Calculated properties

Formula	Symmetry	Case	Method	Result
orthorhombic Na₂TeI₆	#70	-	r2SCAN+rVV10	density ρ 4.41 g/cm^3; energy above the convex hull of competing phases 10 meV per atom; E_coh per atom 2.22 eV/atom
MnOs2O6	P-31m	-	r2SCAN+U	density ρ 8.70 g/cm^3; energy above the convex hull of competing phases 72 meV per atom
rhombohedral AlMn₃Ta₂	#166	-	r2SCAN	ΔE_f -0.2 eV/atom
orthorhombic RhLaO₃	#62	-	HSE06	ΔE_f -2.3 eV/atom
LiMgGe3N5	Cc	no spin	r2SCAN	calculated band gap 2.8 eV
monoclinic Sc₂I₂Br	#12	-	HSE06	calculated direct gap E_g^dir 1.04 eV; calculated band gap with SOC 0.83 eV
GaSn2Sb	P-421m	-	r2SCAN+rVV10	net spin moment 0.0 μ_B/atom
MoCo2Pt	I-4m2	-	r2SCAN	highest magnetic moment on any atom 1.72 μ_B; volume magnetization μ_0M 0.62 T; magnitude of the spin polarisation P at the Fermi energy 24 %; magnetic energy difference ΔE = E_other − E_FM (lowest-energy other order) 19 meV per magnetic atom